DFT results

crystal, symmetry, system, theory, result
InAlP2, P-4m2, indium-site iridium (IrIn), HSE06, "nearest-neighbour distance dNN of Ir (neighbour: P), charge +2 2.28 Å; Δr(Ir) from the lattice site, q = +2 0.02 Å; nearest-neighbour distance dNN of Ir (neighbour: P), charge +1 2.30 Å; Δr(Ir) from the lattice site, q = +1 0.02 Å; nearest-neighbour distance dNN of Ir (neighbour: P), charge 0 2.31 Å; Δr(Ir) from the lattice site, q = 0 0.03 Å"
GaAl3P4, P-43m, "Ir on Ga's site, an ordered alloy", DD-RSH-CAM, "nearest-neighbour distance dNN of Ir (neighbour: P), charge -1 2.33 Å; Δr(Ir) from the lattice site, q = -1 0.00 Å"